InAlP2 (P-4m2) with a substitutional Be concentration of 3.4×10²⁰/cm³ (3.12% of In lattice sites), long-range-ordered alloy, regularly spaced neutral dopants, constrained to the pristine r2SCAN cell, no SO coupling by r2SCAN meta-GGA (remark: not checked against measurements) -> Ec(0.21 of Γ→Z) − E_CBM in the undoped host 0.133 eV, doping-induced change in the energy of the conduction valley at 0.21 of the way along Γ→Z relative to the CBM -0.008 eV, R electron valley energy relative to the conduction band bottom in the undoped host 0.264 eV, doping-induced change in the energy of the R-point electron valley above the conduction band edge -0.009 eV